We ran PBE on InAl₄P₅ (R3m, rhombohedral) (+1% uniaxial strain along [0001], other dimensions held) and found that its electron effective mass is 0.34 electron masses. We ran PBE+D4 on AuCu₇O₄ (C2/m, monoclinic) (remark: doubtful: the gap is so narrow that the bands may be inverted) and found that its electron effective mass is 1.56 electron masses. When a sheet of Sn2NBr is calculated with PBE, the electron effective mass is 0.25 electron masses. When Sn3S5Se (P3m1) (at 1.5 GPa) is calculated with r2SCAN+rVV10, the electron effective mass is 0.37 electron masses. When Ba₃MgP₂O (P4/mmm, tetragonal) is calculated with PBEsol+U (remark: doubtful: the result may have an error that comes from the set-up or the analysis), the electron effective mass is 0.25 electron masses. When NaLaHfSnO₆ (I4̄, tetragonal) is calculated with r2SCAN (remark: doubtful), the electron effective mass is 1.10 electron masses. When ZrPtS₄ (P2/m, monoclinic) (-2% biaxial strain in the (100) plane) is calculated with PBE+D3(BJ) (remark: doubtful), the electron effective mass is 0.41 electron masses. When 2H-WSe₂ (P6₃/mmc, hexagonal) (-3% biaxial strain in the (0001) plane) is calculated with GFN1-xTB (tight binding), the electron effective mass is 0.42 electron masses. We ran r2SCAN on La₂ScAlO₆ (P4/mmm, tetragonal) and found that its electron effective mass is 0.59 electron masses. We ran PBE on InSc₃O₆ (Cm, monoclinic) (+1.2% biaxial strain in the (010) plane) and found that its electron effective mass is 0.60 electron masses. We ran rev-vdW-DF2 on Hf₃ZrS₅Se₃ (Cm, monoclinic) and found that its electron effective mass is 0.54 electron masses. We ran r2SCAN on Ge₃Si₃N₈ (R3, rhombohedral) and found that its electron effective mass is 0.37 electron masses. When GaBN₂ (P3m1, trigonal) is calculated with r2SCAN, the electron effective mass is 0.36 electron masses. When h-BN (P63/mmc) (-1% biaxial strain in the (0001) plane) is calculated with optB88-vdW, the electron effective mass is 0.52 electron masses. When KAuO₂ (Cmcm, orthorhombic) (+2% uniaxial strain along [001]) is calculated with PBE+D3 (remark: doubtful: the k-points may have missed a band edge, or a crossing of bands), the electron effective mass is 1.20 electron masses. When Li3BiTe3 (R3c) is calculated with LAK, the electron effective mass is 0.42 electron masses.